Task: estimate the PBEsol result for an ultrathin sheet of tungsten ditelluride (-0.8% uniaxial strain in its plane, at right angles to a shortest lattice vector).
Answer: ionization energy 4.75 eV

Task: estimate the PBEsol result for a sheet of BiSb3Se3Te3 (-1.2% biaxial strain in its plane) (remark: doubtful).
Answer: ionization energy 4.85 eV

Q: What does HSE06@PBE give for a sheet of In2SeS (remark: doubtful)?
A: The ionization energy is 6.51 eV.

Task: estimate the LDA result for an ultrathin sheet of CdPb3O4 (+2.4% biaxial strain in its plane) (remark: doubtful).
Answer: ionization energy 4.48 eV

Q: What does PBE give for an ultrathin sheet of molybdenum ditelluride?
A: The ionization energy is 4.89 eV.

Q: What does PBEsol give for an ultrathin sheet of GeCrTe3?
A: The ionization energy is 4.86 eV.

Q: What does LDA give for an ultrathin sheet of antimony trisulfide (+2.4% uniaxial strain along a shortest lattice vector)?
A: The ionization energy is 5.81 eV.

Task: estimate the LDA result for an ultrathin sheet of Sb2SeTe2.
Answer: ionization energy 5.17 eV

Task: estimate the PBE+D3(BJ) result for an ultrathin sheet of Ga4TeSeS2 (remark: doubtful).
Answer: ionization energy 5.27 eV

Task: estimate the HSE06@PBE result for an ultrathin sheet of germanium monoxide.
Answer: ionization energy 6.23 eV

Q: What does HSE06@PBE give for an ultrathin sheet of SnSSe (remark: doubtful)?
A: The ionization energy is 6.45 eV.

Task: estimate the HSE06 result for an ultrathin sheet of tin(II) iodide (on the lattice of PbI2).
Answer: ionization energy 6.35 eV